With r2SCAN's bands fitted to HSE06's (with spin-orbit coupling), we obtain for LaScPd2BiSb (#115) (temperature: 300, bands: hse06, doping: 20) a bandgap of the input band structure (HSE06 with spin-orbit coupling, negative if the bands overlap) of 0.16 eV.
Calculations on NaBa2SrTi2Ta2O12 (P-4m2) with r2SCAN yield a B_0 of 187 GPa.
Calculations on shcherbinaite (V2O5) with r2SCAN yield a magnetic moment per atom of 0.00 μB/atom.
Calculations on In7AlO12 (#14) (spin-paired calculation) with r2SCAN yield a ΔH_f of -1.99 eV/atom.